First-principles data

An O atom (in C3H6O; bonded to C, and to Ti of the surface; accepting an H bond from O) of reacted acetone (turned into C3H7O2 (with OH from the slab, on Ti)) on hydroxyl-covered anatase TiO$_{2}$(001) with a terminal OH density of 4.7 × 10¹⁴ cm⁻² (coverage 0.78 per nm²) was studied in r2SCAN ΔSCF on r2SCAN+rVV10 geometries (remark: not checked against measurements; the real surface's full reconstruction is left out; other products may be lower), where its core-level O 1s binding-energy shift (relative to O bonded to C in gaseous acetone) equals -1.01 eV, its initial-state part of the O 1s shift (relative to O bonded to C in gaseous acetone) equals 1.47 eV and its final-state (screening) part of the O 1s shift (relative to O bonded to C in gaseous acetone) equals -2.48 eV.

An O atom (neighbours Ga at 1.84 Å (which has 4 O), Ga at 1.89 Å (5 O), Zn at 2.02 Å (5 O)) in amorphous Ga-Zn oxide (Ga:Zn = 5:1) (defect-free, quenched sample 8) was studied in HSE06 ΔSCF on r2SCAN geometries (remark: not checked against measurements; a learned potential made the glass), where its core-level O 1s binding-energy shift (relative to its element's mean in the defect-free film) equals -0.15 eV.

Within HSE06 ΔSCF on r2SCAN+rVV10 geometries, an O atom (bonded to 2 H, and to Zn of the surface; donating 2 H bonds to O) of intact adsorbed H2O on (0001)-oriented wurtzite-phase ZnO, surface-hydroxylated to 5.6 bridging OH groups/nm² (coverage 0.92 per nm²) (remark: not checked against measurements; the slab has an unscreened polarization field; a bond of the surface opens) is found to have a core-level O 1s binding-energy shift (relative to O bonded to 2 H in gaseous H2O) of -4.52 eV.

An O atom (bonded to 2 Si at 1.69 to 1.74 Å, 1 Hf at 2.58 Å and 1 Zr at 2.61 Å; 3.3 Å from the defect's centre; 0.3 Å into the amorphous SiO2 from the interface) at an O vacancy with added Cl (charge +3; 0.5 Å into the amorphous SiO2 from the interface) in a stack of amorphous SiO$_{2}$ with an orthorhombic Hf$_{0.5}$Zr$_{0.5}$O$_{2}$(100) overlayer was studied in PBEsol ΔSCF on HSE06 geometries (remark: atoms' shifts narrowly missed their lab check; one small model of the interface; the alloy is an ordered stand-in), where its core-level O 1s binding-energy shift (relative to the same atom without the defect) equals 0.51 eV, its initial-state part of the O 1s shift (relative to the same atom without the defect) equals 0.64 eV and its final-state (screening) part of the O 1s shift (relative to the same atom without the defect) equals -0.13 eV.

Within r2SCAN ΔSCF on HSE06 geometries, an O atom (bonded to 1 P at 1.61 Å and 1 Si at 1.63 Å with an angle of 152°; bonded to the added P; 1.8 Å into the amorphous SiO2 from the interface) at a Si dangling bond (backed by two O and one Si) with P in place of the Si (charge 0; 1.5 Å into the amorphous SiO2 from the interface) in a stack of SiO2 on Si0.75Ge0.25(110) strained to Si (remark: atoms' shifts narrowly missed their lab check; one small model of the interface) is found to have a core-level O 1s binding-energy shift (relative to the mean line inside the amorphous SiO2 without the defect) of -0.57 eV.

Within HSE06 ΔSCF, an O atom (bonded to 1 H at 0.98 Å, 1 Si at 1.66 Å and 1 Hf at 2.35 Å; bonded to the added H; 0.7 Å into the amorphous SiO2 from the interface) at interstitial H (charge +1; 0.9 Å into the amorphous SiO2 from the interface) in a stack of amorphous HfO2 on amorphous SiO2 (remark: atoms' shifts narrowly missed their lab check; one small model of the interface) is found to have a core-level O 1s binding-energy shift (relative to the same atom without the defect) of 3.01 eV.

Ca on Ga's site next to Hf on Ga's site in beta-Ga2O3 (space group C2/m) (charge 0, on the Ga site with 6 O at 1.94 to 2.07 Å, atom: O with 2 Ga at 1.86 to 2.02 Å, 1 Hf at 2.09 Å and 1 Ca at 2.35 Å, 2.1 Å from the defect) was studied in r2SCAN ΔSCF (remark: such values missed their lab check), where its core-level O 1s binding-energy shift (relative to the same site in the perfect crystal) equals -0.07 eV, its core-level O 1s binding-energy shift (relative to the mean over O's sites in the perfect crystal) equals 0.03 eV, its initial-state part of the O 1s shift (relative to the same site in the perfect crystal) equals -0.23 eV and its final-state (screening) part of the O 1s shift (relative to the same site in the perfect crystal) equals 0.16 eV.

Within PBEsol ΔSCF on r2SCAN+rVV10 geometries, an O atom (in C6H15O3Si; bonded to C and Si) of reacted Si(OEt)4 (split into C6H15O3Si (on Hf and O) and C2H5O (on Hf)) on clean monoclinic HfO$_{2}$(001) surface (coverage 0.95 per nm²) (remark: not checked against measurements; the surface is metastable, as it has a lower form; other products may be lower) is found to have a core-level O 1s binding-energy shift (relative to O bonded to C and Si in gaseous Si(OEt)4) of 1.02 eV.

An O atom (in C5H7O2; bonded to C, and to Ir of the surface; O-C 1.26 Å, O-surface Ir 2.16 Å) of the adsorbed product of the step Cu(acac)2 → Cu(acac)* + acac* on uncovered (111) face of iridium (coverage 0.98 per nm²) was studied in RPBE ΔSCF on r2SCAN+rVV10 geometries (remark: not checked against measurements; the product may have lower forms), where its core-level O 1s binding-energy shift (relative to O bonded to 2 H in gaseous H2O, after adding the adsorbate-free surface's work function) equals -3.57 eV.

Within r2SCAN ΔSCF, an O atom (of a hydroxyl; neighbours Zn at 1.96 Å (which has 5 O), Zn at 2.03 Å (4 O), In at 2.56 Å (4 O); H at 0.974 Å; 0.97 Å from the defect) at interstitial H (charge -1; as a hydroxyl; nearest metals Zn at 2.4 Å, Zn at 2.4 Å, Zn at 2.4 Å, Ga at 2.6 Å and In at 2.7 Å) in amorphous In-Ga-Zn oxide (In:Ga:Zn = 1:3:2) (remark: a learned potential made the glass; metals trap two of the electrons, and in HSE06 such forms are almost never as stable as charge +1; includes a lasting rearrangement of the glass; without the cell's charged background, about 0.2 eV higher per unit of positive charge) is found to have a core-level O 1s binding-energy shift (relative to its element's mean in the defect-free film) of 0.45 eV.

An O atom (bonded to 2 Al at 1.72 to 1.88 Å and 1 Y at 2.17 Å; bonded to the added Y; 3.4 Å into the amorphous Al2O3 from the electrode's outer plane) at Y on Al's site (2.4 Å into the amorphous Al2O3 from the electrode's outer plane) in a stack of Mo(110)/a-Al$_{2}$O$_{3}$/Mo(110) stack with 6.2 extra O atoms per nm² was studied in r2SCAN ΔSCF (remark: atoms' shifts narrowly missed their lab check; one small model of the interface; the stack has a lower, rebuilt form), where its core-level O 1s binding-energy shift (relative to the same atom without the defect) equals -0.43 eV.

An O atom (in C5H7O2; bonded to C, and to 2 La of the surface) of reacted acetylacetone (enol) (split into C5H7O2 (on La) and H (on O)) on (0001) face of hexagonal-phase La$_{2}$O$_{3}$ after hydroxylation, with OH at an areal density of 10.0 nm⁻² (coverage 0.83 per nm²) was studied in PBEsol ΔSCF on r2SCAN+rVV10 geometries (remark: not checked against measurements; one of several forms of this termination; the surface is metastable, as it has a lower form; other products may be lower; a little less sure, as it converged slowly), where its core-level O 1s binding-energy shift (relative to O bonded to C in gaseous Hacac) equals -1.98 eV.